Simulation summary

At the DFT-r2SCAN level, the bcc Mo Σ7(321)[-111] symmetric tilt GB with Mn solute (solute in place of Mo, solute density per area 5.38 nm⁻²) (remark: the solute changed the boundary's structure; the functionals differ on the solute's moment) shows a magnetic moment of the Mn solute of 2.18 Bohr magnetons.